CoCrF6 [P-1]
functional: r²SCAN+U
remark: without LO-TO splitting
maximum zone-center phonon frequency (no LO-TO splitting): 591 1/cm

PbSnTe2 [P4/mmm], inner-shell 4f7/2 electrons of Pb atoms
functional: HSE06
BE relative to the VBM: 136.46 eV

BaCa3Si10O6N12 [P1], electrons
functional: r²SCAN with spin–orbit coupling
300 K Seebeck coefficient when doped to 1e+18 carriers per cubic centimeter: -503 μV/K
300 K Seebeck coefficient when doped to 1e+19 carriers per cubic centimeter: -307 μV/K
300 K Seebeck coefficient when doped to 1e+20 carriers per cubic centimeter: -126 μV/K
300 K Seebeck coefficient when doped to 1e+21 carriers per cubic centimeter: -17 μV/K

Zn3SeS2 [Cc], holes
functional: r²SCAN with spin–orbit coupling
300 K Seebeck coefficient when doped to 1e+18 carriers per cubic centimeter: 526 μV/K
300 K Seebeck coefficient when doped to 1e+19 carriers per cubic centimeter: 332 μV/K
300 K Seebeck coefficient when doped to 1e+20 carriers per cubic centimeter: 164 μV/K
300 K Seebeck coefficient when doped to 1e+21 carriers per cubic centimeter: 66 μV/K

BiS2 [P21]
functional: r²SCAN+rVV10 and r²SCAN
single-crystal elastic constant C11: 84.5 GPa
single-crystal elastic constant C12: 9.3 GPa
single-crystal elastic constant C13: 37.9 GPa
single-crystal elastic constant C22: 71.8 GPa
single-crystal elastic constant C23: 15.0 GPa
single-crystal elastic constant C33: 77.0 GPa

GeAsP [P21]
functional: r²SCAN and r²SCAN+rVV10
static ε_r: 13

monoclinic Y2MoO6, temp. 300 K
functional: r2SCAN
size of cubic forces relative to harmonic forces in per cent for classical thermal motion: 14
four-phonon share of heat-carrying phonon scattering in per cent: 5
wave-like tunneling share of κ_L in percent: 21

Ti2Ni2GaBi [I-42d], temp. 600 K
functional: r2SCAN
upper cut-off frequency enclosing 50% of the integrated spectral thermal conductivity κ(ω): 54 1/cm
upper cut-off frequency enclosing 90% of the integrated spectral thermal conductivity κ(ω): 102 1/cm

Co5Ni [Amm2]
functional: PBEsol
λ_ep (minority spin): 0.54
electron–phonon transport coupling constant λ_tr for minority-spin carriers: 0.58

wurtz-stannite Cu2CdSnS4, temp. 300 K
functional: r2SCAN
a-axis lattice thermal conductivity of a single 100 nm grain: 3.0 W/mK
lattice contribution to the thermal conductivity along b within one grain of size 100 nm: 2.1 W/mK
c-axis κ_ph within one 100 nm crystallite: 2.6 W/mK

Zn3TeO6 [R3]
functional: r2SCAN
Fröhlich coupling constant α for electrons: 1.36
polaron binding energy E_pol (electron): 82 meV
m*_pol (electron): 0.34 m_0
Fröhlich electron-phonon coupling parameter for holes: 4.58
binding energy of the hole polaron: 290 meV
polaron mass for holes: 9.0 m_0

LiC5H3O4N2·H2O [P1]
functional: r²SCAN and r²SCAN+rVV10
remark: signs depend on the cell's orientation
linear electro-optic coefficient r63: -0.41 pm/V
linear electro-optic coefficient r61: 0.38 pm/V
linear electro-optic coefficient r42: -0.33 pm/V
linear electro-optic coefficient r41: -0.31 pm/V
linear electro-optic coefficient r51: -0.30 pm/V
linear electro-optic coefficient r52: -0.24 pm/V